Within r2SCAN+rVV10//rev-vdW-DF2, CH₃-covered Al-terminated NiAl(100) (1.0 nm² cell) (remark: not checked against measurements; a forced packing, past saturation) is found to have an average adsorption energy per adsorbate at a coverage of 12.1 nm⁻² (negative if bound) of -1.77 eV.
CO/Rh(100) (1.16 nm² cell) was studied in RPBE//rev-vdW-DF2 (remark: a forced packing, past saturation), where its average adsorption energy per adsorbate at a coverage of 15.5 nm⁻² (negative if bound) equals -0.72 eV.
Within r2SCAN+rVV10//rev-vdW-DF2, MoO₃/Mo(321) (1.11 nm² cell) (remark: not checked against measurements; at best metastable in rev-vdW-DF2) is found to have an average adsorption energy per adsorbate at a coverage of 5.4 nm⁻² (negative if bound) of -7.08 eV.